Calculated properties

* diamond (carbon), Znᵢ center, q = +2, defect density 1×10²⁰ cm⁻³, without phonon-carrier scattering: PBEsol (partly with r2SCAN force constants) + T-matrix and Boltzmann transport (remark: the same calculation in r2SCAN missed its lab check on dopants that give free carriers; may not be converged in the phonon mesh; from a small supercell, whose images affect the defect strongly) LTC at room temperature with the defect modelled as massless and altering only the interatomic force constants 393 W/(m·K)
* 3C-SiC [F-43m], Cl on C's site, charge +3, no free-carrier scattering, 1e20 defects/cm³: r2SCAN + T-matrix and Boltzmann transport (remark: this method missed its lab check on dopants that give free carriers; the defect's scattering is probably a little low; may not be converged in the phonon mesh) 300 K lattice thermal conductivity with phonon MFPs boundary-limited to 20 nm 28.5 W/(m·K), 300 K lattice thermal conductivity with phonon MFPs boundary-limited to 100 nm 60.7 W/(m·K), 300 K lattice thermal conductivity with phonon MFPs boundary-limited to 1000 nm 114 W/(m·K)
* BN [F-43m], interstitial Fe, charge +2, no free-carrier scattering: HSE06 (partly with r2SCAN force constants) + T-matrix and Boltzmann transport (remark: the same calculation in r2SCAN missed its lab check on dopants that give free carriers; the defect's scattering is probably a little low; from a small supercell, whose images affect the defect strongly; rough, as a distortion around the defect is nearly unstable) κph (T = 300 K, n_def = 1 × 10¹⁷ cm⁻³) 896 W/(m·K), lattice thermal conductivity κL (300 K, 1e18 defects/cm³) 838 W/(m·K), lattice thermal conductivity at room temperature for a defect concentration of 1 × 10¹⁹ cm⁻³ 593 W/(m·K), κ_latt(300 K) at a defect concentration of 1×10²⁰ cm⁻³ 205 W/(m·K)
* zinc-blende indium(III) arsenide, Si_As center, charge state -1, free-carrier scattering neglected: PBEsol (partly with r2SCAN force constants) + T-matrix and Boltzmann transport (remark: the same calculation in r2SCAN missed its lab check on dopants that give free carriers; the defect's scattering is probably a little low; the host's gap nearly or wholly closes in this functional) κph (T = 300 K, n_def = 1 × 10¹⁷ cm⁻³) 20.8 W/(m·K), lattice thermal conductivity κL (300 K, 1e18 defects/cm³) 20.8 W/(m·K), lattice thermal conductivity at room temperature for a defect concentration of 1 × 10¹⁹ cm⁻³ 20.4 W/(m·K), κ_latt(300 K) at a defect concentration of 1×10²⁰ cm⁻³ 17.7 W/(m·K), phononic thermal conductivity at room temperature with 1 × 10²¹ defects per cubic centimetre 11.1 W/(m·K)
* germanium-I, Pd_Ge center, electrically neutral, 1x10^20 defects/cc: r2SCAN + T-matrix and Boltzmann transport (remark: this method missed its lab check; the change in the bonds probably reaches beyond the atoms calculated; rough, as its electronic state depends on the k-points; rough, as an atom is too loosely held to be harmonic; rough, as its distortion may be an artifact of one k-point) 300 K lattice thermal conductivity with phonon MFPs boundary-limited to 20 nm 6.11 W/(m·K), 300 K lattice thermal conductivity with phonon MFPs boundary-limited to 100 nm 10.7 W/(m·K), 300 K lattice thermal conductivity with phonon MFPs boundary-limited to 1000 nm 14.2 W/(m·K)
* zinc-blende GaP [F-43m], Zn on Ga's site, charge -1, no free-carrier scattering: PBEsol (partly with r2SCAN force constants) + T-matrix and Boltzmann transport (remark: the same calculation in r2SCAN missed its lab check on dopants that give free carriers; the defect's scattering is probably a little low) κph (T = 300 K, n_def = 1 × 10¹⁷ cm⁻³) 96.9 W/(m·K), lattice thermal conductivity κL (300 K, 1e18 defects/cm³) 96.8 W/(m·K), lattice thermal conductivity at room temperature for a defect concentration of 1 × 10¹⁹ cm⁻³ 95.7 W/(m·K), κ_latt(300 K) at a defect concentration of 1×10²⁰ cm⁻³ 86.4 W/(m·K), phononic thermal conductivity at room temperature with 1 × 10²¹ defects per cubic centimetre 53.9 W/(m·K)
* wurtzite BeO [P63mc], Ga on Be's site, charge +1, no free-carrier scattering, averaged over directions: r2SCAN + T-matrix and Boltzmann transport (remark: this method missed its lab check on dopants that give free carriers; the defect's scattering is probably a little low) κph (T = 300 K, n_def = 1 × 10¹⁷ cm⁻³) 353 W/(m·K), lattice thermal conductivity κL (300 K, 1e18 defects/cm³) 348 W/(m·K), lattice thermal conductivity at room temperature for a defect concentration of 1 × 10¹⁹ cm⁻³ 309 W/(m·K), κ_latt(300 K) at a defect concentration of 1×10²⁰ cm⁻³ 172 W/(m·K), phononic thermal conductivity at room temperature with 1 × 10²¹ defects per cubic centimetre 47.2 W/(m·K)
* zinc-blende aluminium phosphide, Mo_Al center, 1 × 10^20 defects per cm^3, each with charge +1 and 2 unpaired electrons, no phonon scattering by free carriers: HSE06 (partly with r2SCAN force constants) + T-matrix and Boltzmann transport (remark: the same calculation in r2SCAN missed its lab check on dopants that give free carriers; leaves out scattering by the defect's spin or reorientation) LTC at room temperature with the defect modelled solely by its mass difference ΔM 52.0 W/(m·K)
* alpha-gallia [R3̄c], B_Ga center, neutral, B relaxed off-center, defect concentration 1 × 10²⁰ cm⁻³, directionally averaged: r2SCAN + T-matrix and Boltzmann transport (remark: this method missed its lab check; the change in the bonds probably reaches beyond the atoms calculated) 300 K lattice thermal conductivity with phonon MFPs boundary-limited to 20 nm 5.24 W/(m·K), 300 K lattice thermal conductivity with phonon MFPs boundary-limited to 100 nm 7.81 W/(m·K), 300 K lattice thermal conductivity with phonon MFPs boundary-limited to 1000 nm 11.5 W/(m·K)
* beta-silicon nitride, Liᵢ center, q = +1, defect density 1×10²⁰ cm⁻³, without phonon-carrier scattering, orientational average: HSE06 (partly with r2SCAN force constants) + T-matrix and Boltzmann transport (remark: the same calculation in r2SCAN missed its lab check on dopants that give free carriers; the defect's scattering is probably a little low; this method makes the pure crystal's conductivity far too high; rough, as an atom is too loosely held to be harmonic) 300 K lattice thermal conductivity with phonon MFPs boundary-limited to 20 nm 23.8 W/(m·K), 300 K lattice thermal conductivity with phonon MFPs boundary-limited to 100 nm 59.2 W/(m·K), 300 K lattice thermal conductivity with phonon MFPs boundary-limited to 1000 nm 121 W/(m·K)
* cubic BAs [F-43m], interstitial Ni, neutral, 1e20 defects/cm³: r2SCAN + T-matrix and Boltzmann transport (remark: this method missed its lab check; rough, as an atom is too loosely held to be harmonic) 300 K lattice thermal conductivity with phonon MFPs boundary-limited to 20 nm 21.5 W/(m·K), 300 K lattice thermal conductivity with phonon MFPs boundary-limited to 100 nm 69.0 W/(m·K), 300 K lattice thermal conductivity with phonon MFPs boundary-limited to 1000 nm 156 W/(m·K)
* wurtzite AlN [P63mc], V on Al's site, neutral, 2 unpaired electrons, 1e20 defects/cm³: PBEsol (partly with r2SCAN force constants) + T-matrix and Boltzmann transport (remark: the same calculation in r2SCAN missed its lab check; leaves out scattering by the defect's spin or reorientation) in-plane (⊥ c) lattice thermal conductivity at room temperature 173 W/(m·K), c-axis lattice thermal conductivity κL at room temperature 162 W/(m·K)
* zinc-blende GeSi [F4̄3m], Cuᵢ center, ordered host, 1×10²⁰ defects per cm³ in charge state +1, excluding free-carrier scattering: PBEsol (partly with r2SCAN force constants) + T-matrix and Boltzmann transport (remark: the same calculation in r2SCAN missed its lab check on dopants that give free carriers; the real, disordered material conducts heat much less well) LTC at room temperature with the defect modelled as massless and altering only the interatomic force constants 67.9 W/(m·K)
* zinc-blende gallium(III) arsenide, Nb_Ga center, neutral defect with 2 unpaired electrons, concentration 1 × 10²⁰ cm⁻³: PBEsol (partly with r2SCAN force constants) + T-matrix and Boltzmann transport (remark: the same calculation in r2SCAN missed its lab check; leaves out scattering by the defect's spin or reorientation; from a small supercell, whose images affect the defect strongly) 300 K lattice thermal conductivity with phonon MFPs boundary-limited to 20 nm 5.19 W/(m·K), 300 K lattice thermal conductivity with phonon MFPs boundary-limited to 100 nm 10.1 W/(m·K), 300 K lattice thermal conductivity with phonon MFPs boundary-limited to 1000 nm 17.7 W/(m·K)
* ZnInGaO₄ (indium gallium zinc oxide) [R3m], Be_In center, ordered structure, charge state -1, off-center Be, free-carrier scattering neglected, defect concentration 1 × 10²⁰ cm⁻³, directionally averaged: PBEsol (partly with r2SCAN force constants) + T-matrix and Boltzmann transport (remark: the same calculation in r2SCAN missed its lab check on dopants that give free carriers; the defect's scattering is probably a little low; the real, disordered material conducts heat much less well) 300 K lattice thermal conductivity with phonon MFPs boundary-limited to 20 nm 4.60 W/(m·K), 300 K lattice thermal conductivity with phonon MFPs boundary-limited to 100 nm 7.73 W/(m·K), 300 K lattice thermal conductivity with phonon MFPs boundary-limited to 1000 nm 13.1 W/(m·K)
* B1 magnesia, Pt_Mg center, q = +2, defect density 1×10²⁰ cm⁻³, without phonon-carrier scattering: HSE06 (partly with r2SCAN force constants) + T-matrix and Boltzmann transport (remark: the same calculation in r2SCAN missed its lab check on dopants that give free carriers; the defect's scattering is probably a little low) LTC at room temperature with the defect modelled solely by changes in interatomic force constants 48.5 W/(m·K)
* alpha-gallium(III) nitride, P_Ga center, q = +2, defect density 1×10²⁰ cm⁻³, without phonon-carrier scattering, orientational average: r2SCAN + T-matrix and Boltzmann transport (remark: this method missed its lab check on dopants that give free carriers; the defect's scattering is probably a little low) LTC at room temperature with the defect modelled solely by changes in interatomic force constants 161 W/(m·K)
* diamond cubic Si [Fd-3m], interstitial K, charge +1, no free-carrier scattering, 1e20 defects/cm³: r2SCAN + T-matrix and Boltzmann transport (remark: this method missed its lab check on dopants that give free carriers) 300 K lattice thermal conductivity with phonon MFPs boundary-limited to 20 nm 11.8 W/(m·K), 300 K lattice thermal conductivity with phonon MFPs boundary-limited to 100 nm 22.1 W/(m·K), 300 K lattice thermal conductivity with phonon MFPs boundary-limited to 1000 nm 39.8 W/(m·K)
* zinc-blende AlAs [F-43m], Mg on Al's site, charge -1, no free-carrier scattering: PBEsol (partly with r2SCAN force constants) + T-matrix and Boltzmann transport (remark: the same calculation in r2SCAN missed its lab check on dopants that give free carriers; the defect's scattering is probably a little low) κph (T = 300 K, n_def = 1 × 10¹⁷ cm⁻³) 70.5 W/(m·K), lattice thermal conductivity κL (300 K, 1e18 defects/cm³) 69.9 W/(m·K), lattice thermal conductivity at room temperature for a defect concentration of 1 × 10¹⁹ cm⁻³ 64.8 W/(m·K), κ_latt(300 K) at a defect concentration of 1×10²⁰ cm⁻³ 44.0 W/(m·K), phononic thermal conductivity at room temperature with 1 × 10²¹ defects per cubic centimetre 18.9 W/(m·K)
* AlSb [F-43m], Mg on Al's site, charge -1, no free-carrier scattering, 1e20 defects/cm³: r2SCAN + T-matrix and Boltzmann transport (remark: this method missed its lab check on dopants that give free carriers; the defect's scattering is probably a little low) 300 K lattice thermal conductivity with phonon MFPs boundary-limited to 20 nm 4.91 W/(m·K), 300 K lattice thermal conductivity with phonon MFPs boundary-limited to 100 nm 11.3 W/(m·K), 300 K lattice thermal conductivity with phonon MFPs boundary-limited to 1000 nm 22.9 W/(m·K)
* B4 zinc(II) oxide, Sc_Zn center, q = +1, defect density 1×10²⁰ cm⁻³, without phonon-carrier scattering: PBEsol (partly with r2SCAN force constants) + T-matrix and Boltzmann transport (remark: the same calculation in r2SCAN missed its lab check on dopants that give free carriers; the defect's scattering is probably a little low) in-plane (⊥ c) lattice thermal conductivity at room temperature 40.4 W/(m·K), c-axis lattice thermal conductivity κL at room temperature 41.0 W/(m·K)
* wurtzite indium(III) nitride [P6₃mc], Sn_In center, q = +1, defect density 1×10²⁰ cm⁻³, without phonon-carrier scattering: PBEsol (partly with r2SCAN force constants) + T-matrix and Boltzmann transport (remark: the same calculation in r2SCAN missed its lab check on dopants that give free carriers; the defect's scattering is probably a little low; the host's gap nearly or wholly closes in this functional) in-plane (⊥ c) lattice thermal conductivity at room temperature 91.8 W/(m·K), c-axis lattice thermal conductivity κL at room temperature 98.6 W/(m·K)
* baddeleyite-type hafnium dioxide, Si_Hf center, q = -2, defect density 1×10²⁰ cm⁻³, without phonon-carrier scattering, orientational average: r2SCAN + T-matrix and Boltzmann transport (remark: this method missed its lab check on dopants that give free carriers; the defect's scattering is probably a little low; the host's anharmonic force constants fit less well than usual) LTC at room temperature with the defect modelled solely by changes in interatomic force constants 10.2 W/(m·K)
* cubic indium sesquioxide, vacant O lattice site, q = +2, defect density 1×10²⁰ cm⁻³, without phonon-carrier scattering: PBEsol (partly with r2SCAN force constants) + T-matrix and Boltzmann transport (remark: the same calculation in r2SCAN missed its lab check on dopants that give free carriers; the defect's scattering is probably a little low; the change in the bonds probably reaches beyond the atoms calculated; a lower structure may have been missed; this charge state may not be the stable one) 300 K lattice thermal conductivity with phonon MFPs boundary-limited to 20 nm 3.27 W/(m·K), 300 K lattice thermal conductivity with phonon MFPs boundary-limited to 100 nm 5.29 W/(m·K), 300 K lattice thermal conductivity with phonon MFPs boundary-limited to 1000 nm 8.80 W/(m·K)
* alpha-aluminium oxide [R3̄c], As_O center, defect charge +5, off-center As resembling an interstitial next to a vacancy, scattering by free carriers excluded, mean over crystal directions: PBEsol (partly with r2SCAN force constants) + T-matrix and Boltzmann transport (remark: the same calculation in r2SCAN missed its lab check on dopants that give free carriers; the defect's scattering is probably a little low; rough, as it's largely extrapolated to long waves; rough, as an atom is too loosely held to be harmonic) phononic thermal conductivity at room temperature with 1 × 10²¹ defects per cubic centimetre 6.57 W/(m·K)